crystal, space group, theory, CIE 1976 lightness, CIE 1976 a* coordinate, b* (CIELAB color), CIELAB chroma C*
Sr2CaCu9, "R-3m, #166", r2SCAN, 81, 4, 5, 6
Zn5Al3, Cmmm, r2SCAN, 89, 3, -7, 7